Calculations on a polar tetragonal (P4mm) PbZr$_{0.5}$Ti$_{0.5}$O$_{3}$(001) slab between the (001) faces of two short-circuited gold electrodes (17 cation layers thick, (Zr,Ti)O$_{2}$-terminated, ordered alloy, fcc Au electrodes strained to the film, abrupt single-domain model) with RPBE on r2SCAN+rVV10 geometries (remark: not checked against measurements; sensitive to the k-mesh) yield an out-of-plane electric field E$_{film}$ (negative if opposed to the polarization P) of -3.4 MV/cm. With LDA on r2SCAN+rVV10 geometries, we obtain for a short-circuited Mo(110)/wurtzite Al$_{0.67}$Sc$_{0.33}$N(0001)/Mo(110) capacitor (8 cation planes thick, ordered alloy with zigzag chains of the rarer cation, bcc Mo strained to fit the film, abrupt single-domain model, with Al in place of all the outermost cations at its top interface, polarized away from the top interface) (remark: not checked against measurements) an out-of-plane electric field E$_{film}$ (negative if opposed to the polarization P) of 2.6 MV/cm. With r2SCAN+rVV10, we obtain for a shorted capacitor of polar (Pca21) Hf0.5Zr0.5O2 (001) between Ti-ended TiN(111) electrodes (8 cation planes thick, ordered alloy, rock-salt TiN strained to fit the film, abrupt single-domain model, polarization counted from cubic fluorite, with Y in place of all the outermost cations and 1/2 O removed for each outermost cation at its top interface, polarized away from the top interface) (remark: not checked against measurements; the film became distorted at an interface) an out-of-plane electric field E$_{film}$ (negative if opposed to the polarization P) of -8.3 MV/cm. With TASK on r2SCAN+rVV10 geometries, we obtain for a shorted capacitor of polar (Pca21) ZrO2 (001) between Ir(111) electrodes (8 cation planes thick, fcc Ir strained to fit the film, abrupt single-domain model, polarization counted from cubic fluorite) (remark: not checked against measurements; the electrode is strained by up to 6.2%) an out-of-plane electric field E$_{film}$ (negative if opposed to the polarization P) of -0.2 MV/cm. With LDA on r2SCAN+rVV10 geometries, we obtain for a short-circuited Pt(111)/wurtzite AlN(0001)/Pt(111) capacitor (8 cation planes thick, fcc Pt strained to fit the film, abrupt single-domain model, with 1/3 N removed for each outermost cation at its top interface, polarized away from the top interface) (remark: not checked against measurements; an electrode reconstructed) an out-of-plane electric field E$_{film}$ (negative if opposed to the polarization P) of 2.7 MV/cm. With RPBE on r2SCAN+rVV10 geometries, we obtain for the IrO$_{2}$/o-Hf$_{0.5}$Zr$_{0.5}$O$_{2}$/IrO$_{2}$ stack in short circuit ((001)-oriented Pca2_1 film, O-terminated (100) electrodes) (8 cation planes thick, ordered alloy, rutile IrO2 strained to fit the film, abrupt single-domain model, polarization counted from cubic fluorite, with 1/2 O added and 1/2 H added for each outermost cation at its top interface, polarized toward the top interface) (remark: not checked against measurements; sensitive to spin) an out-of-plane electric field E$_{film}$ (negative if opposed to the polarization P) of 0.7 MV/cm. Calculations on a shorted capacitor of wurtzite Al0.67Sc0.33N (0001) between Ti-ended TiN(111) electrodes (8 cation planes thick, ordered alloy with zigzag chains of the rarer cation, rock-salt TiN strained to fit the film, single domain, with Mg in place of all the outermost cations at its top interface, polarized away from the top interface) with TASK on r2SCAN+rVV10 geometries (remark: not checked against measurements; the electrode is strained by up to 5.6%) yield an out-of-plane electric field E$_{film}$ (negative if opposed to the polarization P) of 0.6 MV/cm. Calculations on a shorted capacitor of polar (Pca21) HfO2 (111) between Ru(0001) electrodes (6 cation planes thick, hcp Ru strained to fit the film, abrupt single-domain model, polarization counted from cubic fluorite, with 1/2 H added for each outermost cation at its top interface, polarized toward the top interface) with TASK on r2SCAN+rVV10 geometries (remark: not checked against measurements) yield an out-of-plane electric field E$_{film}$ (negative if opposed to the polarization P) of 0.9 MV/cm. With r2SCAN+rVV10, we obtain for a shorted capacitor of tetragonal (P4mm) KNbO3 (001) between V(001) electrodes (16 cation planes thick, ending in NbO2 below and KO above, bcc V strained to fit the film, abrupt single-domain model, polarized away from the top interface) (remark: not checked against measurements; the electrode is strained by up to 5.8%; sensitive to the k-mesh; carriers spilled into the film in r2SCAN+rVV10, so barriers and fields reflect a pinned band edge, not the interface) an out-of-plane electric field E$_{film}$ (negative if opposed to the polarization P) of 0.5 MV/cm. With LDA on r2SCAN+rVV10 geometries, we obtain for a shorted capacitor of polar (Pca21) ZrO2 (111) between Ru(0001) electrodes (6 cation planes thick, hcp Ru strained to fit the film, abrupt single-domain model, polarization counted from cubic fluorite, with 1/2 F added for each outermost cation at its top interface, polarized away from the top interface) (remark: not checked against measurements) an out-of-plane electric field E$_{film}$ (negative if opposed to the polarization P) of 1.2 MV/cm. With PBEsol on r2SCAN+rVV10 geometries, we obtain for a shorted capacitor of wurtzite AlN (0001) between Ru(0001) electrodes (8 cation planes thick, hcp Ru strained to fit the film, abrupt single-domain model, with 1/3 N added for each outermost cation at its top interface, polarized away from the top interface) (remark: not checked against measurements) an out-of-plane electric field E$_{film}$ (negative if opposed to the polarization P) of 3.9 MV/cm. With RPBE on r2SCAN+rVV10 geometries, we obtain for ferroelectric orthorhombic (Pca2_1) Hf$_{0.5}$Zr$_{0.5}$O$_{2}$(111) sandwiched between short-circuited Pt(111) electrodes (6 cation planes thick, ordered alloy, fcc Pt strained to fit the film, abrupt single-domain model, polarization counted from cubic fluorite, with 1/2 O added and 1/2 H added for each outermost cation at its top interface, polarized away from the top interface) (remark: not checked against measurements; an electrode reconstructed) an out-of-plane electric field E$_{film}$ (negative if opposed to the polarization P) of -3.5 MV/cm. Calculations on a short-circuited Pt(111)/wurtzite Al$_{0.67}$Sc$_{0.33}$N(0001)/Pt(111) capacitor (8 cation monolayers, zigzag cation ordering, fcc Pt electrodes strained to the film's in-plane lattice, abrupt single-domain, electrode metal of the first plane at the top interface swapped for Ru, P pointing from the bottom interface toward the top one) with r2SCAN+rVV10 (remark: not checked against measurements) yield an out-of-plane electric field E$_{film}$ (negative if opposed to the polarization P) of 0.2 MV/cm.